Simulation summary

Crystal & Symmetry & Case & Functional & Volume [Å³/atom] \\
\hline
monoclinic HfTi$_5$N$_6$ & P2/m, #10 & -2.4% biaxial strain parallel to (001) & GGA-PBEsol & 9.4 \\